- free-standing rs-AlN(110) (bulk space group Fm-3m, thickness of 6 cation layers), pristine surface: r²SCAN+rVV10 (remark: the same calculation in HSE06 missed its lab check; the k-mesh can miss a band edge) ionisation energy I from bulk Ev (mean of top and bottom faces) 5.60 eV
- amorphous indium gallium zinc oxide with an atomic ratio of In:Ga:Zn = 5:1:6, O atom (bonded to 1 In, 1 Ga and 1 Zn; 3.16 Å from the defect) at an O vacancy (charge +2; the missing O was bonded to 2 In and 1 Ga; nearest metals In at 2.2 Å, Ga at 2.5 Å, Zn at 3.2 Å, Zn at 3.3 Å and In at 3.3 Å): r²SCAN (remark: such values missed their lab check; a learned potential made the glass; includes a lasting rearrangement of the glass) ¹⁷O C_Q 4.26 MHz, asymmetry ηQ of the quadrupole coupling tensor 0.88
- H2S on Si(111) whose top Si atoms each carry one CH3, coverage 0.87 × 10¹⁴ cm⁻², molecular state: r²SCAN+rVV10 (remark: not checked against measurements) E_ads (negative for stable adsorption) -0.14 eV
- O vacancy in amorphous In–Ga–Zn–O with a cation ratio In:Ga:Zn of 2:1:3, 162-atom supercell, sample 4: r²SCAN (remark: a learned potential made the glass; not checked against measurements; corrected for the glass's own relaxation) migration energy for long-range transport measured from the global-minimum site, charge state +2 1.53 eV
- gaseous Nb(OEt)3, name: triethoxoniobium: binary-encounter-Bethe (BEB) theory on Hartree-Fock orbitals with an ωB97M-V threshold (remark: not checked against measurements; Hartree-Fock's electronic state may differ from DFT's) Maxwellian-averaged ionization rate coefficient at an electron temperature of 2 eV 2.3e-15 m³/s, Maxwellian-averaged ionization rate coefficient at an electron temperature of 3 eV 9.6e-15 m³/s, Maxwellian-averaged ionization rate coefficient at an electron temperature of 5 eV 4.2e-14 m³/s, Maxwellian-averaged ionization rate coefficient at an electron temperature of 10 eV 1.8e-13 m³/s
- AuCu3-type In3Y (Pm-3m), r2SCAN-optimized geometry: HSE06 areal ballistic conductance for transport normal to the (001) plane 0.668 ×10¹⁵ S/m², areal ballistic conductance for transport normal to the (110) plane 0.667 ×10¹⁵ S/m², areal ballistic conductance for transport normal to the (111) plane 0.656 ×10¹⁵ S/m²
- amorphous InGaZnO4 with a surface OH density of 6.9 nm⁻², C atom (in C6H15O3Si; bonded to 3 H and C; one of 3 alike) of the adsorbed product of the step O-H* + Si(OEt)4 → O-Si(OEt)3* + EtOH, coverage = 0.86/nm2: r²SCAN ΔSCF on r²SCAN+rVV10 geometries (remark: not checked against measurements; one small patch, and a learned potential made the glass; the surface is metastable, as it has a lower form; the product may have lower forms) core-level C 1s binding-energy shift (relative to C bonded to 3 H and C in gaseous Si(OEt)4) -0.71 eV, initial-state part of the C 1s shift (relative to C bonded to 3 H and C in gaseous Si(OEt)4) 0.10 eV, final-state (screening) part of the C 1s shift (relative to C bonded to 3 H and C in gaseous Si(OEt)4) -0.81 eV
- reaction Ir(acac)(CO)2(g) + 1/2 chd(g) → Ir(s) + Hacac(g) + 1/2 C6H6(g) + 2 CO(g), Hacac: acetylacetone (enol), acac: acetylacetonate, chd: 1,3-cyclohexadiene: rev-vdW-DF2 (remark: this method missed its lab check, putting depositions too far uphill) ΔE_elec of reaction 0.97 eV, Gibbs free energy change at 200 °C for gaseous reactants and products each at 1 bar -0.58 eV, Gibbs free energy change at 300 °C for gaseous reactants and products each at 1 bar -0.87 eV, Gibbs free energy change at 400 °C for gaseous reactants and products each at 1 bar -1.16 eV